DFT results

Formula & Symmetry & Case & Method & Bulk modulus [GPa] \\
\hline
Sn3SrF12 & No. 4 & - & r2SCAN & 16 \\
Al2Zr3N & No. 213 & - & r2SCAN & 149 \\
Mn3SnGe2 & P6/mmm & - & r2SCAN & 70 \\
VZnBiCaO6 & No. 11 & - & r2SCAN & 81 \\
K2La5In2Te6 & P-3m1 & - & r²SCAN+rVV10 & 39 \\
LiSr8Cu3As7O32S & No. 1 & - & r²SCAN+U & 60 \\
Cd2Sr3As2Se2 & No. 166 & - & r²SCAN+rVV10 & 51 \\
lithium orthoniobate & No. 12 & - & r2SCAN & 96 \\
tin(IV) selenide & No. 137 & - & r²SCAN+rVV10 & 28 \\
SnInMgAs3 & No. 44 & - & r²SCAN+rVV10 & 56 \\
Re7CN2 & No. 187 & - & r2SCAN & 389 \\
Pd3W & No. 194 & no spin & r2SCAN & 241 \\
IrBaAs2 & No. 11 & - & r2SCAN & 73 \\
niobium ditelluride & No. 167 & - & r²SCAN+D4 & 27 \\
GaGd3O6 & No. 36 & - & r2SCAN & 145 \\
Sc3GeS2 & I4/mmm & - & r2SCAN & 94 \\
Al3NiTa2 & No. 166 & - & r2SCAN & 184 \\
KC2PO4N4H6 & No. 43 & - & r2SCAN & 27 \\
wurtzite-stannite MnCu2GeSe4 & - & - & r2SCAN & 64 \\
La2SiO4Te & No. 57 & - & r²SCAN+rVV10 & 113 \\
Sc2NiO4 & No. 91 & - & r²SCAN+U & 175 \\
SrLa3Mn2Ta2O12 & P1 & - & r2SCAN & 153 \\
Ti15BaC12O6 & No. 162 & - & r2SCAN & 174 \\
AgCu5Ba4 & No. 38 & - & r2SCAN & 17 \\
SrCdZn3Se5 & P213 & - & r²SCAN+rVV10 & 49 \\
BeHgSiO4 & No. 82 & - & r2SCAN & 122 \\
LuMnP & Pnma & - & r2SCAN & 112 \\
Zr8O3N6 & R-3m & - & r2SCAN & 134 \\
VTiP4 & No. 8 & - & r2SCAN & 141 \\
Pb26TeSe27 & No. 139 & - & r2SCAN & 50 \\
lead aluminate & No. 1 & - & r2SCAN & 63 \\
Cs3BS3 & No. 14 & - & r2SCAN & 13 \\